First-principles data

Task: estimate the RPBE result for diffusion of the Al self-interstitial along the (112)[1-10] symmetric tilt grain boundary in θ-CuAl2 (remark: not checked against measurements; the defect's lowest form includes an antisite, and might come apart).
Answer: E$_m$ along [1-10] 0.95 eV

Q: What does PBEsol on r2SCAN geometries give for vacancy-assisted Cd migration in cubic Mo$_3$Si (Pm-3n) (on Mo's site, paired with a vacancy of Mo) (remark: not checked against measurements; an upper bound; activation energies built on it missed their lab check)?
A: The E$_m$ along [010] is 3.59 eV, the upper bound on the migration barrier for three-dimensional diffusion is 3.88 eV and the E$_{saddle}$,max (solute hops) − E$_{min}$ (solute–vacancy pair) is 2.06 eV.

Q: What does DFT (PBEsol) give for diffusion of Ta-site Ni via Ta vacancies in theta-TaN (path: the lowest for long-range travel within one plane) (remark: not checked against measurements)?
A: The barrier height for migration is 2.95 eV.

Q: What does r2SCAN meta-GGA give for diffusion of the interstitial B along the (114)[1-10] symmetric tilt grain boundary in C11b WSi2 (remark: not checked against measurements)?
A: The E$_m$ along [1-10] is 1.74 eV, the E$_m$ along [22-1] is 1.74 eV, the excess migration barrier over bulk for the easiest direction is 0.02 eV and the migration barrier in the easiest direction minus the bulk's, plus the segregation energy is -1.82 eV.

Q: What does optB86b-vdW on r2SCAN geometries give for Au hopping between interstitial positions in tetragonal Ta$_4$N$_5$ (I4/m) (remark: not checked against measurements; a lower, disordered structure isn't counted)?
A: The E$_m$ along [001] is 4.16 eV, the upper bound on the migration barrier for three-dimensional diffusion is 4.61 eV and the highest saddle-point energy along the Au diffusion path relative to bulk Au is 10.02 eV.

Task: estimate the r2SCAN meta-GGA result for Ir hopping between interstitial positions in hexagonal Zr (P6$_3$/mmc) (remark: not checked against measurements; a lower path may be missing; activation energies built on it missed their lab check).
Answer: migration energy for three-dimensional diffusion 0.25 eV

Task: estimate the PBEsol on r2SCAN geometries result for vacancy-assisted Pt migration in hexagonal Ti$_2$AlC (P6$_3$/mmc) (on Al's site, paired with a vacancy of Al) (remark: not checked against measurements; activation energies built on it missed their lab check).
Answer: E$_m$ in the (001) plane 0.92 eV and E$_{saddle}$,max (solute hops) − E$_{min}$ (solute–vacancy pair) 0.29 eV

Q: What does r2SCAN meta-GGA give for vacancy-assisted Nb migration in hexagonal MoP (P-6m2) (on Mo's site, paired with a vacancy of Mo) (remark: not checked against measurements; a structure wasn't relaxed in its final electronic state; activation energies built on it missed their lab check)?
A: The E$_m$ in the (001) plane is 4.05 eV, the upper bound on the migration barrier for three-dimensional diffusion is 5.40 eV and the E$_{saddle}$,max (solute hops) − E$_{min}$ (solute–vacancy pair) is 3.75 eV.

Q: What does r2SCAN meta-GGA give for Rh hopping between interstitial positions in cubic WN (Pm-3m) (remark: not checked against measurements)?
A: The migration energy for three-dimensional diffusion is 4.92 eV and the highest saddle-point energy along the Rh diffusion path relative to bulk Rh is 7.30 eV.

Task: estimate the DFT (PBEsol) result for diffusion of B-site Ge via B vacancies in cubic BAs (F-43m) (path: the lowest for long-range travel, charge -2) (remark: not checked against measurements).
Answer: barrier height for migration 3.50 eV, activation volume for migration (positive when the barrier increases with pressure) 2.4 Å^3, rate of change of the diffusion barrier with equibiaxial tensile strain in the (001) plane, lowest value over orientations -101 meV/%, dE_m/dε for in-plane biaxial strain, (001) plane (ε > 0 in tension, max. over orientations) 58 meV/%, (∂E$_m$/∂ε)_min over orientations, uniaxial stress along [110], tension positive -58 meV/% and maximum strain derivative of the migration barrier over orientations, uniaxial stress along [110] (tensile strain positive) 48 meV/%

Q: What does RPBE on r2SCAN geometries give for Os hopping between interstitial positions in hexagonal Ti$_3$SiC$_2$ (P6$_3$/mmc) (remark: not checked against measurements)?
A: The E$_m$ in the (001) plane is 1.09 eV, the upper bound on the migration barrier for three-dimensional diffusion is 8.64 eV and the highest saddle-point energy along the Os diffusion path relative to bulk Os is 2.16 eV.

Q: What does HSE06 hybrid DFT give for Fe hopping between interstitial positions in α-quartz GeO$_2$ (P3$_1$21) (path: the lowest for long-range travel along one line, charge +2) (remark: not checked against measurements)?
A: The barrier height for migration is 0.03 eV.

Q: What does PBEsol on r2SCAN geometries give for Sb hopping between interstitial positions in cubic CoSi$_2$ (Fm-3m) (remark: not checked against measurements; a lower, disordered structure isn't counted)?
A: The migration energy for three-dimensional diffusion is 2.21 eV and the highest saddle-point energy along the Sb diffusion path relative to bulk Sb is 5.73 eV.

Q: What does DFT (PBEsol) give for Ni hopping between interstitial positions in wurtzite ZnO (P6$_3$mc) (path: the lowest for long-range travel within one plane, charge +2) (remark: a doubtful electronic state; not checked against measurements)?
A: The barrier height for migration is 0.82 eV.

Q: What does optB86b-vdW on r2SCAN geometries give for Al hopping between interstitial positions in hexagonal Pd$_2$Si (P-62m) (remark: not checked against measurements; a lower path may be missing)?
A: The E$_m$ along [001] is 3.32 eV, the upper bound on the migration barrier for three-dimensional diffusion is 3.48 eV and the highest saddle-point energy along the Al diffusion path relative to bulk Al is 2.69 eV.

Q: What does PBEsol on r2SCAN geometries give for vacancy-assisted Au migration in trigonal V$_2$N (P-31m) (on V's site, paired with a vacancy of V) (remark: not checked against measurements; activation energies built on it missed their lab check)?
A: The E$_m$ in the (001) plane is 3.26 eV, the upper bound on the migration barrier for three-dimensional diffusion is 3.29 eV and the E$_{saddle}$,max (solute hops) − E$_{min}$ (solute–vacancy pair) is 3.26 eV.

Task: estimate the r2SCAN meta-GGA result for Ni hopping between interstitial positions in cuprite (Cu$_2$O) (path: the lowest for long-range travel, charge 0) (remark: not checked against measurements).
Answer: barrier height for migration 0.53 eV

Task: estimate the optB86b-vdW on r2SCAN geometries result for vacancy-assisted Zn migration in hexagonal Ta$_2$AlC (P6$_3$/mmc) (on Al's site, paired with a vacancy of Al) (remark: not checked against measurements; activation energies built on it missed their lab check).
Answer: E$_m$ in the (001) plane 0.65 eV and E$_{saddle}$,max (solute hops) − E$_{min}$ (solute–vacancy pair) 0.56 eV

Task: estimate the r2SCAN meta-GGA result for Ag hopping between interstitial positions in tetragonal Ta (P4$_2$/mnm) (remark: not checked against measurements; a lower path may be missing; activation energies built on it missed their lab check).
Answer: E$_m$ along [001] 1.10 eV and migration energy for three-dimensional diffusion 1.20 eV

Task: estimate the r2SCAN meta-GGA result for Ge hopping between interstitial positions in rhombohedral perovskite LaAlO$_3$ (path: the lowest for long-range travel along one line, charge +4) (remark: not checked against measurements).
Answer: barrier height for migration 1.43 eV

Task: estimate the PBEsol on r2SCAN geometries result for Ni migration by the interstitial mechanism in VN (P-6m2) (remark: not checked against measurements).
Answer: E$_m$ along [001] 3.12 eV, migration energy for three-dimensional diffusion 3.12 eV and highest saddle-point energy along the Ni diffusion path relative to bulk Ni 10.52 eV

Task: estimate the r2SCAN meta-GGA result for vacancy-assisted Y migration in cubic W (Pm-3n) (on W's site, paired with a vacancy of W) (remark: not checked against measurements).
Answer: E$_m$ along [010] 4.27 eV, upper bound on the migration barrier for three-dimensional diffusion 5.01 eV, E$_{saddle}$,max (solute hops) − E$_{min}$ (solute–vacancy pair) 4.24 eV and binding energy of the solute–vacancy pair (positive values mean binding) 2.10 eV

Task: estimate the r2SCAN meta-GGA result for Ag migration by the interstitial mechanism in HfSiO4 (I41/amd) (path: the lowest for long-range travel along one line, charge 0) (remark: not checked against measurements).
Answer: barrier height for migration 0.08 eV

Q: What does optB86b-vdW on r2SCAN geometries give for Li hopping between interstitial positions in hexagonal V$_2$AlC (P6$_3$/mmc) (remark: not checked against measurements; a structure wasn't relaxed in its final electronic state)?
A: The E$_m$ in the (001) plane is 0.67 eV, the upper bound on the migration barrier for three-dimensional diffusion is 4.02 eV and the highest saddle-point energy along the Li diffusion path relative to bulk Li is 3.25 eV.

Task: estimate the r2SCAN meta-GGA result for Rh hopping between interstitial positions in cubic ZrC (Fm-3m) (remark: not checked against measurements).
Answer: migration energy for three-dimensional diffusion 1.40 eV, highest saddle-point energy along the Rh diffusion path relative to bulk Rh 7.73 eV, ΔE (true interstitial − most stable form, on a host atom's site) 0.82 eV and diffusion barrier between interstitial sites, excluding paths that rest on a host atom's site 0.58 eV

Task: estimate the optB86b-vdW on r2SCAN geometries result for vacancy-assisted Cr migration in trigonal Ta$_2$C (P-3m1) (on Ta's site, paired with a vacancy of Ta) (remark: not checked against measurements; activation energies built on it missed their lab check).
Answer: E$_m$ in the (001) plane 2.93 eV, upper bound on the migration barrier for three-dimensional diffusion 4.58 eV and E$_{saddle}$,max (solute hops) − E$_{min}$ (solute–vacancy pair) 2.89 eV

Task: estimate the r2SCAN meta-GGA result for Li migration by the interstitial mechanism in zinc-blende ZnS (F-43m) (path: the lowest for long-range travel, charge +1) (remark: not checked against measurements).
Answer: barrier height for migration 0.59 eV, activation volume for migration (positive when the barrier increases with pressure) 1.4 Å^3, rate of change of the diffusion barrier with equibiaxial tensile strain in the (001) plane -6 meV/%, (∂E$_m$/∂ε)_min over orientations, uniaxial stress along [110], tension positive -11 meV/% and maximum strain derivative of the migration barrier over orientations, uniaxial stress along [110] (tensile strain positive) 5 meV/%

Q: What does r2SCAN meta-GGA give for Mn migration by the interstitial mechanism in 3C-SiC (F-43m) (path: the lowest for long-range travel, charge +1) (remark: a change of spin could lower the barrier; not checked against measurements)?
A: The barrier height for migration is 2.42 eV, the activation volume for migration (positive when the barrier increases with pressure) is 7.7 Å^3, the rate of change of the diffusion barrier with equibiaxial tensile strain in the (001) plane, lowest value over orientations is -161 meV/%, the dE_m/dε for in-plane biaxial strain, (001) plane (ε > 0 in tension, max. over orientations) is -127 meV/%, the (∂E$_m$/∂ε)_min over orientations, uniaxial stress along [110], tension positive is -202 meV/% and the maximum strain derivative of the migration barrier over orientations, uniaxial stress along [110] (tensile strain positive) is 31 meV/%.

Q: What does r2SCAN meta-GGA give for Ag hopping between interstitial positions in fluorite CaF$_2$ (path: the lowest for long-range travel, charge +1) (remark: depends on the cell's size; an unconfirmed saddle; not checked against measurements)?
A: The barrier height for migration is 2.19 eV, the activation volume for migration (positive when the barrier increases with pressure) is 11.0 Å^3, the rate of change of the diffusion barrier with equibiaxial tensile strain in the (001) plane, lowest value over orientations is -104 meV/%, the dE_m/dε for in-plane biaxial strain, (001) plane (ε > 0 in tension, max. over orientations) is -58 meV/%, the (∂E$_m$/∂ε)_min over orientations, uniaxial stress along [110], tension positive is -109 meV/% and the maximum strain derivative of the migration barrier over orientations, uniaxial stress along [110] (tensile strain positive) is 78 meV/%.

Task: estimate the PBEsol on r2SCAN geometries result for Cr migration by the interstitial mechanism in Ni3Si (Pm-3m) (remark: not checked against measurements).
Answer: E$_m$ in the (001) plane 0.62 eV, migration energy for three-dimensional diffusion 1.43 eV, highest saddle-point energy along the Cr diffusion path relative to bulk Cr 5.16 eV, ΔE (true interstitial − most stable form, on a host atom's site) 0.50 eV and diffusion barrier between interstitial sites, excluding paths that rest on a host atom's site 0.79 eV

Task: estimate the DFT (PBEsol) result for diffusion of the pair of substitutional S and a vacancy on Si sites along the coincidence interface of tetragonal MoSi2(110) with Ti(0001) (matched at 4:9 surface cells, rotated by 0.1°, Ti strained by 2.8% and 2.5%) (remark: the same calculation in r2SCAN missed its lab check; an idealized interface).
Answer: E$_m$ along [-111] 3.28 eV, migration barrier in the plane, perpendicular to [-111] 3.28 eV, excess migration barrier over bulk for the easiest direction 2.16 eV and migration barrier in the easiest direction minus the bulk's, plus the segregation energy -0.01 eV

Q: What does r2SCAN meta-GGA give for vacancy-assisted Bi migration in cubic AuAl$_2$ (Fm-3m) (on Al's site, paired with a vacancy of Al) (remark: not checked against measurements; an upper bound; activation energies built on it missed their lab check)?
A: The migration energy for three-dimensional diffusion is 1.15 eV and the E$_{saddle}$,max (solute hops) − E$_{min}$ (solute–vacancy pair) is 0.94 eV.